Computed values

- Hf1 O6 Pb1 Sc2 (P4/mmm, #123): mBJ (remark: doubtful) orientationally averaged effective hole mass (harmonic average) 2.190 m0
- Cu1 Ga1 O4 Si1 (Cc, #9): PBE (remark: doubtful) orientationally averaged effective hole mass (harmonic average) 3.428 m0
- H2 O2 Zn1, isolated sheet: PBEsol+D3(BJ) (remark: doubtful) orientationally averaged effective hole mass (harmonic average) 1.311 m0
- Ge1 O8 Si3 (C2, #5), +2% (001) biaxial strain, out-of-plane dimension fixed: r2SCAN orientationally averaged effective hole mass (harmonic average) 2.335 m0
- SnSSe, sheet: MS2 orientationally averaged effective hole mass (harmonic average) 0.402 m0
- Mg1 O3 Zn2 (Cmc2₁, #36): LDA+U orientationally averaged effective hole mass (harmonic average) 0.864 m0
- Al1 N1: r2SCAN orientationally averaged effective hole mass (harmonic average) 0.705 m0, Hill shear modulus 134.0 GPa, Young's modulus (Voigt–Reuss–Hill average) 332.1 GPa, C11 412.3 GPa, C12 139.8 GPa [expt.: shear modulus 131 GPa (ceramic, average over several tests, plate impact tests), Young's modulus 310 GPa (ceramic, 99.8% pure), C11 390 GPa (hexagonal, single crystal, extracted by fitting measured SAW data, surface acoustic wave velocities), C12 149 GPa (wurtzite, 298 K)]
- CsCl-type CsBr (Pm-3m, #221): MS2 (remark: doubtful) orientationally averaged effective hole mass (harmonic average) 1.377 m0